Calculated properties

r²SCAN gives Ca2La3N4 [C2/m] an elastic constant C46 of -1.0 GPa.
r2SCAN+rVV10 gives monoclinic Sr3BrCl5 [C2/m] a hole effective mass at 3 degrees from the crystallographic a direction of 3.3 mₑ, a m*h,b of 4.4 mₑ and an effective mass of holes at 3° to the ab-plane normal of 11 mₑ.
r²SCAN gives monoclinic Pt8Rh2V [C2/m] a magnitude of the V spin magnetic moment with spin-orbit coupling of 1.00 Bohr magnetons, a magnitude of the Rh spin magnetic moment with spin-orbit coupling of 0.52 Bohr magnetons, a magnitude of the Pt spin magnetic moment with spin-orbit coupling of 0.15 Bohr magnetons and a net spin magnetic moment including spin–orbit interaction of 1.04 μB per formula unit.
r²SCAN predicts that tetragonal PdNi2Sc [P4/mmm] has an elastic constant C11 of 235 GPa, an elastic constant C12 of 127 GPa, an elastic constant C13 of 124 GPa, an elastic constant C33 of 227 GPa, an elastic constant C44 of 99.5 GPa and an elastic constant C66 of 87.4 GPa.